orthorhombic titanium disilicide (Fddd, orthorhombic), Ni replacing Ti (Ni_{Ti}), a < b < c axis setting by r²SCAN + defect scattering theory (remark: not checked against measurements) => residual resistivity in the dilute limit (averaged over directions) 40.7 μΩ cm per at.%, residual resistivity in the dilute limit (along a) 37.1 μΩ cm per at.%, residual resistivity in the dilute limit (along b) 39.5 μΩ cm per at.%, residual resistivity in the dilute limit (along c) 45.4 μΩ cm per at.%